First-principles data

With PBE0-D3(BJ)//ωB97X-D3(BJ), we obtain for the gas-phase dissociative electron attachment e⁻ + V(O)Me → VMe⁻ + O (remark: not checked against measurements) a thermochemical reaction threshold ΔE(0 K) of 5.66 eV.